Relaxed structures from a DFT study of the reaction Zr-O-H* + InMe3 → Zr-O-InMe2* + CH4 (next cycle's ligand exchange; following O-H* + ZrCl4 → O-ZrCl3* + HCl and then O-ZrCl3* + H2O → O-ZrCl2(OH)* + HCl and then O-ZrCl2(OH)* + H2O → O-ZrCl(OH)2* + HCl and then O-ZrCl(OH)2* + H2O → O-Zr(OH)3* + HCl; the grafted Zr is bonded to one O and one OH of the surface) on α-cristobalite SiO2(101) with 4.9 single silanols per nm²

They can include metastable forms, forms that only their symmetry keeps from distorting, and reference structures, such as a clean host or a free molecule. Many lattices were held, and may come from another functional. Learned potentials proposed many of the starting structures, and made any amorphous part.

A slab (2 C, 23 H, 1 In, 67 O, 32 Si and 1 Zr atoms), relaxed in r2SCAN+rVV10 with the first 40 atoms held:
126
Lattice="12.8567 0 0 -2.0524 12.6918 0 0 0 27.5" pbc="T T F"
H 7.08 2.814 6
H 3.353 5.987 6
H -0.375 9.16 6
H 8.755 12.333 6
H 1.73 0.184 6.474
H 10.859 3.357 6.474
H 7.132 6.53 6.474
H 3.405 9.703 6.474
O 5.86 1.102 7.332
O 2.133 4.275 7.332
O 11.262 7.448 7.332
O 7.535 10.621 7.332
Si 6.589 2.542 7.355
Si 2.862 5.715 7.355
Si -0.866 8.888 7.355
Si 8.264 12.061 7.355
Si 2.254 0.294 7.843
O 9.266 0.518 7.774
Si 11.383 3.467 7.843
O 5.539 3.691 7.774
Si 7.656 6.64 7.843
O 1.812 6.864 7.774
Si 3.929 9.813 7.843
O 10.942 10.037 7.774
O 0 2.816 7.898
O 9.129 5.989 7.898
O 5.402 9.162 7.898
O 1.675 12.335 7.898
Si 5.232 0.017 8.345
O 2.383 1.84 8.29
Si 1.505 3.19 8.345
O 11.512 5.013 8.29
Si 10.634 6.363 8.345
O 7.785 8.186 8.29
Si 6.907 9.536 8.345
O 4.058 11.358 8.29
O 7.806 2.577 8.414
O 4.078 5.75 8.414
O 0.351 8.923 8.414
O 9.48 12.096 8.414
Si 9.108 1.721 8.847
Si 10.777 11.24 8.846
O 10.409 2.676 8.866
Si 5.377 4.891 8.855
O 6.68 5.848 8.864
Si 1.65 8.063 8.851
O 2.952 9.022 8.867
O -0.77 12.187 8.868
O 5.241 0.636 9.839
O 1.568 3.849 9.813
O 10.644 7.01 9.825
O 6.933 10.156 9.836
O 8.935 1.132 10.343
O 5.188 4.309 10.35
O 1.448 7.463 10.336
O 10.539 10.682 10.343
O 0.172 2.115 11.168
Si 4.616 0.401 11.307
Si 0.915 3.556 11.253
O 9.212 5.362 11.27
Si 10.018 6.766 11.291
O 5.502 8.51 11.313
Si 6.313 9.905 11.301
O 1.818 11.657 11.334
O -0.148 4.721 11.596
O 3.604 1.594 11.679
O 9.029 7.984 11.674
O 5.312 11.131 11.653
Si -1.757 10.863 11.846
Si 9.477 1.373 11.85
Si 5.7 4.508 11.877
Si 1.964 7.627 11.862
O -0.301 10.182 11.965
O 10.945 0.742 12.071
O 7.169 3.864 12.073
O 3.442 7.018 12.054
O 9.587 2.936 12.209
Si 12.494 1.112 12.326
O 5.837 6.07 12.256
O 2.074 9.191 12.262
O -1.586 12.417 12.268
O 5.823 0.44 12.396
O 2.059 3.58 12.391
Si 8.698 4.282 12.369
O 11.213 6.745 12.379
Si 4.968 7.425 12.408
O 7.484 9.945 12.416
Si 1.218 10.559 12.369
Si -0.351 5.846 12.746
Si 5.116 12.315 12.727
O 8.441 0.599 12.832
Si 3.381 2.744 12.815
O 4.665 3.731 12.848
O 0.941 6.82 12.821
Si 8.821 9.116 12.817
O 10.089 10.123 12.867
O -0.169 1.852 13.767
O 8.83 4.885 13.867
O 5.221 7.986 13.897
O 1.306 11.114 13.879
H 0.713 1.784 14.164
H -0.424 4.196 14.247
O -0.685 5.122 14.164
H 9.72 5.061 14.198
H -0.767 8.45 14.172
O 4.811 11.665 14.215
O 3.035 2.109 14.256
O 8.68 8.504 14.307
H 4.633 8.593 14.407
H 7.895 7.972 14.482
H 5.326 10.896 14.499
H 3.714 1.598 14.767
C -0.68 8.506 15.258
Zr 2.646 11.314 15.394
O 3.882 9.668 15.548
H 10.535 12.609 15.515
O 4.891 0.633 15.586
H 5.689 1.167 15.551
H 0.207 7.963 15.585
H 11.28 8.064 15.694
In -0.523 10.557 15.792
H 1.332 0.525 16.039
H 3.649 9.032 16.233
C -1.466 12.429 16.164
O 1.39 10.857 16.683
H -1.799 12.436 17.205

A slab (2 C, 23 H, 1 In, 67 O, 32 Si and 1 Zr atoms), relaxed in r2SCAN+rVV10 with the first 40 atoms held:
126
Lattice="12.8567 0 0 -2.0524 12.6918 0 0 0 27.5" pbc="T T F"
H 7.08 2.814 6
H 3.353 5.987 6
H -0.375 9.16 6
H 8.755 12.333 6
H 1.73 0.184 6.474
H 10.859 3.357 6.474
H 7.132 6.53 6.474
H 3.405 9.703 6.474
O 5.86 1.102 7.332
O 2.133 4.275 7.332
O 11.262 7.448 7.332
O 7.535 10.621 7.332
Si 6.589 2.542 7.355
Si 2.862 5.715 7.355
Si -0.866 8.888 7.355
Si 8.264 12.061 7.355
Si 2.254 0.294 7.843
O 9.266 0.518 7.774
Si 11.383 3.467 7.843
O 5.539 3.691 7.774
Si 7.656 6.64 7.843
O 1.812 6.864 7.774
Si 3.929 9.813 7.843
O 10.942 10.037 7.774
O 0 2.816 7.898
O 9.129 5.989 7.898
O 5.402 9.162 7.898
O 1.675 12.335 7.898
Si 5.232 0.017 8.345
O 2.383 1.84 8.29
Si 1.505 3.19 8.345
O 11.512 5.013 8.29
Si 10.634 6.363 8.345
O 7.785 8.186 8.29
Si 6.907 9.536 8.345
O 4.058 11.358 8.29
O 7.806 2.577 8.414
O 4.078 5.75 8.414
O 0.351 8.923 8.414
O 9.48 12.096 8.414
Si 9.103 1.721 8.842
Si 10.779 11.242 8.85
O 10.409 2.67 8.867
Si 5.378 4.892 8.854
O 6.68 5.85 8.863
Si 1.65 8.062 8.851
O 2.952 9.021 8.868
O -0.77 12.189 8.868
O 5.241 0.628 9.843
O 1.579 3.831 9.822
O 10.65 7.009 9.826
O 6.944 10.153 9.836
O 8.873 1.13 10.326
O 5.202 4.309 10.348
O 1.446 7.46 10.335
O 10.561 10.698 10.357
O 0.152 2.135 11.191
Si 4.622 0.406 11.315
Si 0.934 3.555 11.27
O 9.239 5.349 11.274
Si 10.03 6.76 11.294
O 5.496 8.509 11.3
Si 6.314 9.899 11.295
O 1.813 11.667 11.355
O -0.117 4.738 11.592
O 5.314 11.129 11.634
O 3.621 1.606 11.686
O 9.031 7.973 11.674
Si 9.46 1.35 11.815
O 10.92 0.681 11.935
Si 5.717 4.514 11.873
Si 1.967 7.628 11.858
Si 11.094 10.883 11.871
O 3.444 7.015 12.046
O -0.305 10.212 12.028
O 7.186 3.869 12.075
O 9.599 2.908 12.19
O 5.853 6.079 12.246
O 2.075 9.194 12.25
Si 12.432 1.117 12.306
O -1.619 12.436 12.316
O 5.83 0.43 12.405
O 2.07 3.566 12.415
Si 8.723 4.262 12.366
O 11.224 6.751 12.384
Si 4.97 7.424 12.398
O 7.475 9.928 12.42
Si 1.23 10.564 12.39
Si -0.338 5.851 12.748
Si 5.123 12.301 12.719
O 8.448 0.585 12.83
Si 3.406 2.745 12.836
O 4.68 3.75 12.843
O 0.949 6.833 12.831
Si 8.818 9.106 12.816
O 10.075 10.125 12.871
O 12.507 1.917 13.723
O 8.873 4.851 13.868
O 5.22 7.989 13.887
O 1.356 11.089 13.911
H -0.398 4.184 14.221
H 9.771 5.008 14.191
O -0.675 5.109 14.156
O 4.839 11.629 14.201
O 3.143 2.113 14.288
O 8.694 8.492 14.307
H 4.631 8.582 14.407
H -0.032 1.43 14.495
H 7.944 7.913 14.48
H 5.357 10.855 14.465
H -1.307 8.129 14.722
H 3.854 1.645 14.786
H 0.442 8.003 15.07
H 10.498 12.281 15.198
H 1.321 0.388 15.293
C -0.517 8.376 15.431
Zr 2.71 11.339 15.424
O 5.034 0.641 15.63
H 5.848 1.148 15.567
O 3.907 9.672 15.59
In -0.398 10.482 15.695
C -1.418 12.359 15.746
H 3.67 9.038 16.275
H -0.741 7.906 16.391
O 1.426 10.92 16.702
H -1.613 12.647 16.78

A slab (2 C, 23 H, 1 In, 67 O, 32 Si and 1 Zr atoms), relaxed in r2SCAN+rVV10 with the first 40 atoms held:
126
Lattice="12.8567 0 0 -2.0524 12.6918 0 0 0 27.5" pbc="T T F"
H 7.08 2.814 6
H 3.353 5.987 6
H -0.375 9.16 6
H 8.755 12.333 6
H 1.73 0.184 6.474
H 10.859 3.357 6.474
H 7.132 6.53 6.474
H 3.405 9.703 6.474
O 5.86 1.102 7.332
O 2.133 4.275 7.332
O 11.262 7.448 7.332
O 7.535 10.621 7.332
Si 6.589 2.542 7.355
Si 2.862 5.715 7.355
Si -0.866 8.888 7.355
Si 8.264 12.061 7.355
Si 2.254 0.294 7.843
O 9.266 0.518 7.774
Si 11.383 3.467 7.843
O 5.539 3.691 7.774
Si 7.656 6.64 7.843
O 1.812 6.864 7.774
Si 3.929 9.813 7.843
O 10.942 10.037 7.774
O 0 2.816 7.898
O 9.129 5.989 7.898
O 5.402 9.162 7.898
O 1.675 12.335 7.898
Si 5.232 0.017 8.345
O 2.383 1.84 8.29
Si 1.505 3.19 8.345
O 11.512 5.013 8.29
Si 10.634 6.363 8.345
O 7.785 8.186 8.29
Si 6.907 9.536 8.345
O 4.058 11.358 8.29
O 7.806 2.577 8.414
O 4.078 5.75 8.414
O 0.351 8.923 8.414
O 9.48 12.096 8.414
Si 9.103 1.721 8.843
Si 10.778 11.241 8.85
O 10.41 2.67 8.867
Si 5.379 4.893 8.853
O 6.68 5.85 8.863
Si 1.65 8.062 8.851
O 2.951 9.022 8.868
O -0.77 12.189 8.868
O 5.246 0.622 9.844
O 1.578 3.823 9.827
O 10.646 7.011 9.826
O 6.941 10.156 9.834
O 8.874 1.133 10.328
O 5.201 4.31 10.345
O 1.452 7.459 10.336
O 10.558 10.698 10.356
O 0.138 2.139 11.201
Si 4.61 0.41 11.309
Si 0.929 3.554 11.275
O 9.235 5.351 11.274
Si 10.023 6.764 11.294
O 5.478 8.527 11.304
Si 6.301 9.915 11.291
O 1.786 11.68 11.357
O -0.114 4.746 11.593
O 5.306 11.151 11.619
O 3.62 1.626 11.657
O 9.024 7.978 11.673
Si 9.448 1.352 11.823
Si 5.717 4.525 11.868
Si 1.966 7.635 11.861
Si 11.083 10.883 11.873
O 10.908 0.681 11.952
O -0.317 10.209 12.036
O 7.181 3.875 12.074
O 3.441 7.024 12.068
O 9.592 2.911 12.195
O 5.855 6.093 12.231
O 2.072 9.203 12.241
Si 12.422 1.117 12.314
O -1.628 12.436 12.318
O 5.802 0.43 12.416
O 2.06 3.556 12.428
Si 8.718 4.266 12.368
O 11.218 6.755 12.384
Si 4.972 7.434 12.403
O 7.464 9.94 12.414
Si 1.218 10.567 12.389
Si -0.342 5.859 12.747
Si 5.104 12.309 12.721
O 8.431 0.59 12.832
Si 3.413 2.751 12.821
O 4.669 3.774 12.835
O 0.942 6.846 12.834
Si 8.802 9.112 12.813
O 10.064 10.126 12.873
O 12.508 1.909 13.735
O 8.868 4.861 13.867
O 5.242 7.988 13.892
O 1.348 11.081 13.915
H -0.408 4.186 14.212
H 9.765 5.021 14.191
O -0.673 5.114 14.155
O 4.802 11.608 14.182
O 3.189 2.086 14.269
O 8.664 8.496 14.302
H 4.665 8.578 14.432
H -0.029 1.418 14.503
H 7.888 7.95 14.474
H 5.356 10.869 14.472
H 3.919 1.611 14.722
H -1.305 8.088 14.712
H 1.375 0.345 15.233
H 0.422 7.937 15.154
H 10.527 12.288 15.27
Zr 2.711 11.286 15.429
C -0.548 8.336 15.456
O 3.962 9.651 15.627
In -0.393 10.442 15.689
O 5.001 0.567 15.779
C -1.353 12.351 15.754
H 3.756 9.025 16.328
H -0.832 7.897 16.415
H 4.832 1.037 16.6
O 1.451 10.794 16.704
H -1.473 12.674 16.789

A slab (2 C, 23 H, 1 In, 67 O, 32 Si and 1 Zr atoms), relaxed in r2SCAN+rVV10 with the first 40 atoms held:
126
Lattice="12.8567 0 0 -2.0524 12.6918 0 0 0 27.5" pbc="T T F"
H 7.08 2.814 6
H 3.353 5.987 6
H -0.375 9.16 6
H 8.755 12.333 6
H 1.73 0.184 6.474
H 10.859 3.357 6.474
H 7.132 6.53 6.474
H 3.405 9.703 6.474
O 5.86 1.102 7.332
O 2.133 4.275 7.332
O 11.262 7.448 7.332
O 7.535 10.621 7.332
Si 6.589 2.542 7.355
Si 2.862 5.715 7.355
Si -0.866 8.888 7.355
Si 8.264 12.061 7.355
Si 2.254 0.294 7.843
O 9.266 0.518 7.774
Si 11.383 3.467 7.843
O 5.539 3.691 7.774
Si 7.656 6.64 7.843
O 1.812 6.864 7.774
Si 3.929 9.813 7.843
O 10.942 10.037 7.774
O 0 2.816 7.898
O 9.129 5.989 7.898
O 5.402 9.162 7.898
O 1.675 12.335 7.898
Si 5.232 0.017 8.345
O 2.383 1.84 8.29
Si 1.505 3.19 8.345
O 11.512 5.013 8.29
Si 10.634 6.363 8.345
O 7.785 8.186 8.29
Si 6.907 9.536 8.345
O 4.058 11.358 8.29
O 7.806 2.577 8.414
O 4.078 5.75 8.414
O 0.351 8.923 8.414
O 9.48 12.096 8.414
Si 9.11 1.721 8.848
Si 1.65 8.063 8.848
Si 10.779 11.238 8.849
O 10.408 2.678 8.866
Si 5.377 4.893 8.855
O 6.68 5.848 8.865
O 2.952 9.022 8.867
O -0.773 12.191 8.867
O 5.249 0.666 9.826
O 1.545 3.832 9.826
O 10.641 7.015 9.822
O 6.913 10.152 9.839
O 8.953 1.129 10.345
O 1.452 7.446 10.325
O 10.562 10.655 10.337
O 5.185 4.317 10.351
O 0.109 2.169 11.245
O 1.767 11.694 11.245
Si 4.582 0.427 11.272
Si 0.889 3.588 11.276
O 9.186 5.39 11.27
Si 9.988 6.796 11.28
O 5.46 8.539 11.347
Si 6.288 9.924 11.306
O 3.579 1.63 11.647
O -0.134 4.791 11.61
O 8.991 8.016 11.633
O 5.293 11.165 11.645
Si 1.958 7.658 11.847
Si -1.755 10.86 11.849
Si 9.468 1.394 11.859
Si 5.69 4.528 11.878
O -0.294 10.195 12.01
O 10.919 0.753 12.143
O 7.156 3.882 12.087
O 3.417 7.017 12.083
O 9.578 2.963 12.19
O 2.105 9.233 12.175
O -1.597 12.426 12.21
O 5.82 6.091 12.258
Si 1.239 10.591 12.316
O 5.769 0.453 12.386
Si 12.478 1.106 12.373
O 2.039 3.601 12.415
Si 8.687 4.304 12.368
O 11.169 6.79 12.383
Si 4.942 7.438 12.436
O 7.457 9.973 12.419
Si -0.374 5.925 12.746
Si 5.08 12.357 12.704
O 8.393 0.65 12.825
Si 3.372 2.762 12.798
O 4.651 3.752 12.847
O 0.9 6.921 12.824
Si 8.798 9.133 12.799
O 10.069 10.129 12.851
O 1.471 11.183 13.794
O -0.133 1.743 13.852
O 8.828 4.894 13.87
O 5.185 7.974 13.934
H 0.782 1.721 14.169
O 3.046 2.103 14.24
H 9.719 5.101 14.183
O -0.719 5.232 14.177
O 4.778 11.703 14.2
O 8.646 8.485 14.271
H -0.295 4.391 14.381
H 7.846 7.972 14.432
H 4.603 8.608 14.439
H 5.253 10.893 14.45
H 3.713 1.58 14.732
Zr 2.743 11.251 15.292
H 2.392 6.481 15.351
H 0.97 7.518 15.523
O 3.838 9.664 15.467
O 4.878 0.518 15.746
H 5.551 1.127 16.058
C 1.769 7.017 16.071
H 1.333 6.302 16.768
O 1.729 10.466 16.898
In 2.968 8.486 17.058
H 0.983 10.781 17.412
H 5.167 8.622 18.64
C 4.129 8.912 18.809
H 4.09 9.986 19
H 3.753 8.38 19.684

A slab (2 C, 23 H, 1 In, 67 O, 32 Si and 1 Zr atoms), relaxed in r2SCAN+rVV10 with the first 40 atoms held:
126
Lattice="12.8567 0 0 -2.0524 12.6918 0 0 0 27.5" pbc="T T F"
H 7.08 2.814 6
H 3.353 5.987 6
H -0.375 9.16 6
H 8.755 12.333 6
H 1.73 0.184 6.474
H 10.859 3.357 6.474
H 7.132 6.53 6.474
H 3.405 9.703 6.474
O 5.86 1.102 7.332
O 2.133 4.275 7.332
O 11.262 7.448 7.332
O 7.535 10.621 7.332
Si 6.589 2.542 7.355
Si 2.862 5.715 7.355
Si -0.866 8.888 7.355
Si 8.264 12.061 7.355
Si 2.254 0.294 7.843
O 9.266 0.518 7.774
Si 11.383 3.467 7.843
O 5.539 3.691 7.774
Si 7.656 6.64 7.843
O 1.812 6.864 7.774
Si 3.929 9.813 7.843
O 10.942 10.037 7.774
O 0 2.816 7.898
O 9.129 5.989 7.898
O 5.402 9.162 7.898
O 1.675 12.335 7.898
Si 5.232 0.017 8.345
O 2.383 1.84 8.29
Si 1.505 3.19 8.345
O 11.512 5.013 8.29
Si 10.634 6.363 8.345
O 7.785 8.186 8.29
Si 6.907 9.536 8.345
O 4.058 11.358 8.29
O 7.806 2.577 8.414
O 4.078 5.75 8.414
O 0.351 8.923 8.414
O 9.48 12.096 8.414
Si 9.11 1.721 8.848
Si 1.65 8.064 8.848
Si 10.779 11.237 8.85
O 10.409 2.678 8.866
Si 5.376 4.892 8.853
O 6.681 5.846 8.866
O 2.952 9.023 8.867
O -0.773 12.192 8.867
O 5.247 0.653 9.833
O 1.544 3.836 9.822
O 10.64 7.005 9.828
O 6.927 10.172 9.829
O 8.952 1.131 10.347
O 5.177 4.299 10.343
O 1.444 7.465 10.331
O 10.57 10.654 10.34
O 0.13 2.156 11.241
Si 4.591 0.41 11.284
Si 0.895 3.583 11.273
O 9.216 5.37 11.297
Si 10.008 6.782 11.295
O 5.515 8.5 11.284
Si 6.302 9.906 11.289
O 1.78 11.675 11.271
O -0.133 4.777 11.619
O 5.282 11.124 11.645
O 3.589 1.61 11.664
O 9.004 7.995 11.655
Si 1.985 7.652 11.845
Si 9.476 1.375 11.86
Si 5.697 4.505 11.864
Si -1.745 10.849 11.854
O 3.45 7.009 12.021
O -0.284 10.182 12.015
O 10.933 0.741 12.128
O 7.162 3.851 12.057
O 9.577 2.938 12.223
O 2.119 9.222 12.216
O -1.585 12.415 12.219
O 5.834 6.061 12.25
Si 1.245 10.577 12.343
O 5.785 0.427 12.394
Si 12.49 1.097 12.369
O 2.056 3.607 12.4
Si 8.684 4.281 12.375
O 11.198 6.787 12.389
Si 4.978 7.434 12.404
O 7.47 9.975 12.403
Si 5.09 12.32 12.699
O 8.412 0.603 12.821
Si 3.374 2.757 12.8
O 4.667 3.732 12.849
Si -0.347 5.918 12.755
O 0.939 6.898 12.825
Si 8.801 9.13 12.802
O 10.078 10.117 12.853
O -0.131 1.744 13.846
O 1.454 11.179 13.824
O 8.775 4.868 13.884
O 5.158 8.062 13.857
H 0.781 1.717 14.174
O 3.034 2.121 14.247
H 9.65 5.112 14.214
O -0.678 5.232 14.192
O 4.806 11.665 14.209
O 8.611 8.504 14.281
H -0.279 4.375 14.377
H 7.764 8.067 14.434
H 2.913 5.644 14.54
H 4.112 9.332 14.524
H 5.442 10.984 14.471
H 3.723 1.603 14.724
H 5.776 1.167 15.396
O 3.673 9.557 15.38
Zr 2.663 11.333 15.352
O 4.989 0.625 15.496
C 2.82 6.108 15.524
H 1.893 6.683 15.55
In 4.485 7.42 15.812
H 2.79 5.33 16.287
H 7.019 7.183 16.748
H 6.525 8.885 16.803
C 6.204 7.862 17.009
O 1.641 11.034 16.954
H 1.138 11.423 17.669
H 6 7.76 18.075
